Relaxed structures from a DFT study of the reaction SiHCl3* → SiHCl2* + Cl* on Co/Si-terminated CoSi(100) precovered with 8.5 Cl per nm²

They can include metastable forms and reference structures, such as a clean host or a free molecule. Learned potentials proposed many of the starting structures, and made any amorphous part.

A slab (Cl10Co48Si48), relaxed in rev-vdW-DF2 with the first 48 atoms held:
106
Lattice="12.4992 0 0 -3.1248 9.3744 0 0 0 25" pbc="T T F"
Co 0 2.219 6
Co 6.25 2.219 6
Co 3.125 5.344 6
Co 9.374 5.344 6
Co 0 8.469 6
Co 6.25 8.469 6
Si 0.983 0 6.055
Si 7.232 0 6.055
Si 4.107 3.125 6.055
Si 10.357 3.125 6.055
Si 0.983 6.25 6.055
Si 7.232 6.25 6.055
Si 4.687 0.58 6.874
Si 10.937 0.58 6.874
Co 2.468 1.562 6.929
Co 8.718 1.562 6.929
Si 1.562 3.704 6.874
Si 7.812 3.704 6.874
Co -0.657 4.687 6.929
Co 5.593 4.687 6.929
Si -1.562 6.829 6.874
Si 4.687 6.829 6.874
Co 2.468 7.812 6.929
Co 8.718 7.812 6.929
Co 4.687 2.468 8.21
Co 10.937 2.468 8.21
Co 1.562 5.593 8.21
Co 7.812 5.593 8.21
Co -1.562 8.718 8.21
Co 4.687 8.718 8.21
Si 0.58 1.562 8.264
Si 6.829 1.562 8.264
Si 3.704 4.687 8.264
Si 9.954 4.687 8.264
Si 0.58 7.812 8.264
Si 6.829 7.812 8.264
Co 5.344 0 9.139
Co 11.594 0 9.139
Si 3.125 0.983 9.084
Si 9.374 0.983 9.084
Co 2.219 3.125 9.139
Co 8.469 3.125 9.139
Si 0 4.107 9.084
Si 6.25 4.107 9.084
Co -0.906 6.25 9.139
Co 5.344 6.25 9.139
Si 3.125 7.232 9.084
Si 9.374 7.232 9.084
Co 0.02 2.221 10.418
Co 6.241 2.222 10.444
Co 3.114 5.331 10.436
Co 9.392 5.332 10.403
Co 0.026 8.468 10.409
Co 6.269 8.485 10.4
Si 0.991 0.004 10.458
Si 7.232 0.007 10.475
Si 4.104 3.098 10.536
Si 10.364 3.099 10.478
Si 0.988 6.228 10.508
Si 7.241 6.256 10.455
Si 10.947 0.544 11.332
Si 4.692 0.586 11.346
Co 8.741 1.538 11.335
Si 7.817 3.69 11.305
Co -0.63 4.646 11.315
Co 5.611 4.68 11.327
Si -1.565 6.774 11.299
Si 4.705 6.824 11.289
Co 8.713 7.805 11.285
Co 2.5 1.514 11.357
Si 1.576 3.646 11.38
Co 2.484 7.777 11.363
Co 7.875 5.643 12.545
Co -1.563 8.659 12.512
Co 4.759 8.73 12.539
Co 10.953 2.433 12.598
Si 9.96 4.624 12.744
Si 3.714 4.728 12.694
Co 1.551 5.546 12.71
Si 0.552 7.803 12.702
Si 0.587 1.488 12.752
Si 6.869 1.52 12.771
Co 4.759 2.524 12.761
Si 6.852 7.816 12.801
Co 8.48 3.047 13.414
Si -0.051 3.964 13.531
Co -0.918 6.106 13.46
Co 5.356 6.173 13.476
Si 9.445 7.126 13.533
Co 8.537 9.206 13.514
Co 2.25 9.287 13.454
Co 2.223 2.974 13.575
Si 6.409 4.155 13.554
Si 3.306 7.264 13.576
Si 3.125 0.706 13.681
Si 9.475 0.909 13.716
Cl 4.105 3.085 14.937
Cl 2.021 6.204 14.99
Cl 0.775 3.265 15.431
Cl 7.434 3.593 15.412
Cl -2.028 6.34 15.416
Cl 5.748 0.06 15.575
Cl 2.55 0.292 15.648
Cl 5.404 6.413 15.634
Cl 8.746 9.207 15.64
Cl 8.891 0.672 15.701
